Calculated properties

Formula	Space group	Case	Functional	Remark	Result
amorphous Al2O3 with 7.2 OH per nm²	-	C atom (bonded to 3 H and C; one of 4 alike) of intact adsorbed Si(OEt)4, coverage 0.45 per nm²	r²SCAN on r²SCAN+rVV10 geometries	one small patch, and a learned potential made the glass; the surface is metastable, as it has a lower form	Bader charge of C (ground state) 0.10 e; Bader charge of C (with the core hole, counting its charge) -1.14 e; adsorbate's gain of Bader electrons with the core hole (which overstates the charge transfer) 0.07; range of the initial-state C 1s shifts over the like atoms (highest less lowest) 0.36 eV
4H-SiC	P63mc	B on Si's site next to a vacancy of C, 4H polytype, charge 0, Cs symmetry, local vibrational mode: the highest of 2, mostly of atoms other than the defect's B, in a phonon gap	r²SCAN	its lab check passed, but had no case like this	isotope shift of the harmonic wavenumber (¹⁰B in place of ¹¹B at the defect's B) 0.9 cm-1
clean (100)-oriented TiN surface	-	Ta atom (in Cl4Ta; bonded to 4 Cl, and to N of the surface) of the adsorbed product of the step TaCl5 → TaCl4* + Cl*, θ = 0.86 nm⁻²	r²SCAN ΔSCF on r²SCAN+rVV10 geometries	not checked against measurements; the product may have lower forms; less sure for a transition metal in a compound	core-level Ta 4f7/2 binding-energy shift (relative to Ta bonded to 5 Cl in gaseous TaCl5, after adding the adsorbate-free surface's work function) -7.24 eV; initial-state part of the Ta 4f7/2 shift (relative to Ta bonded to 5 Cl in gaseous TaCl5, after adding the adsorbate-free surface's work function) -3.72 eV; final-state (screening) part of the Ta 4f7/2 shift (relative to Ta bonded to 5 Cl in gaseous TaCl5, after adding the adsorbate-free surface's work function) -3.52 eV
Cl diffusion along the coincidence interface of Ir(111) with N-terminated wurtzite AlN(000-1)	-	domain-matched at 4:3 surface unit cells, 30° twist, AlN carrying strains of 1% and 1%	PBEsol	the same calculation in r2SCAN missed its lab check; an idealized interface	activation energy including any defect formation (along [-101]) 1.50 eV; activation energy including any defect formation (along [1-21]) 1.50 eV; activation energy in the easiest direction minus the bulk's -1.97 eV; activation energy in the easiest direction minus the bulk's, plus the segregation energy -4.87 eV
CoSi	P213	interstitial S, another low site, S next to 3 Co and 2 Si, host Co displaced off the lattice sites, 0.85 Å from the nearest ideal Co site	r²SCAN	-	shortest S-Co distance 1.99 Å; shortest S-Si distance 2.05 Å
3R-MoS2	R3m, No. 160	molybdenum-site lithium	DD-RSH-CAM	-	transition level above valence band (0/-1) 0.13 eV; transition level below conduction band (0/-1) 1.19 eV; transition level above valence band (-1/-2) 0.75 eV; transition level below conduction band (-1/-2) 0.57 eV
p(2×2)-O on Ru(0001) at a quarter monolayer in hcp hollows	-	band of the C-C stretch of CH bonded to two C and Ru (mixed with the bend of CH bonded to two C and Ru; the 2nd highest in wavenumber of 4 such; 2 modes per cell) at the reacting site after the step RuCp2 → Ru(C5H5)* + C5H5*, supercell cross-section 1.0 nm²	PBEsol	the product may have lower forms	mean length of the stretching bonds 1.455 Å
Si-H bond breaking of Si(GeH3)3-H, modeling SiGe, through acid hydrolysis with H3O⁺ in aqueous medium	-	3 extra explicit H2O, [etchant] = 1 M, direct route, no adduct	ωB97M-V/SMD//B3LYP-D4	this method missed its lab check; probably too high, as the hydronium must stay beside the bond	Gibbs energy barrier at 25 °C (largest rise from the reactants or any minimum reached first) 141.1 kJ/mol; log10 of the Eyring rate per bond in s⁻¹ (25 °C, 1 mol/L of etchant) -11.9; log10 of the second-order Eyring rate constant per bond in L mol⁻¹ s⁻¹ (25 °C, dilute limit) -11.9
Si	-	cobalt interstitial defect, charge state +1, 2 unpaired electrons, free-carrier scattering neglected, defect concentration 1 × 10²⁰ cm⁻³	PBEsol (partly with r²SCAN force constants) + T-matrix and Boltzmann transport	the same calculation in r2SCAN missed its lab check on dopants that give free carriers; leaves out scattering by the defect's spin or reorientation; sensitive to a small gap between the defect's levels	lattice thermal conductivity at 300 K (free paths limited by boundaries to 20 nm) 12.0 W/(m K); lattice thermal conductivity at 300 K (free paths limited by boundaries to 100 nm) 22.4 W/(m K); lattice thermal conductivity at 300 K (free paths limited by boundaries to 1000 nm) 36.2 W/(m K)
reaction Al(CH3)3* → Al(CH3)2* + CH3* on Al-terminated RuAl(100) precovered with 2.5 Me-amd per nm²	-	1.61 nm² cell, Me-amd: N,N'-dimethylacetamidinate	rev-vdW-DF2	this method missed its lab check on clean surfaces' barriers; the layer rearranges into a higher form than its reference, and a lower one may exist; the clean surface's cell may differ in width	energy of the transition state less that on the clean surface, both relative to the gas 0.49 eV
p(2×1)-O/Mo(110) (0.5 ML, threefold hollow)	-	Co atom (in C12H10Co2O6; bonded to 4 C and Co, and to 2 Mo of the surface) of reacted dicobalt hexacarbonyl tert-butylacetylene (rearranged), θ = 0.55 nm⁻²	r²SCAN ΔSCF on r²SCAN+rVV10 geometries	its lab check passed, but had no case like this; its calibration, in a metal, may not carry over; other products may be lower; less sure for a transition metal in a compound	core-level Co 2p3/2 binding energy (from the Fermi level, calibrated to one measured line) 779.87 eV
reactant complex of the gas-phase protolysis TiCpCl3 + N2H4 → Ti(NH2NH)CpCl2 + HCl	-	spin multiplicity 1	PW6B95-D3(BJ)//ωB97X-D3(BJ)	not checked against measurements	enthalpy at 298 K relative to the separated reactants -53.0 kJ/mol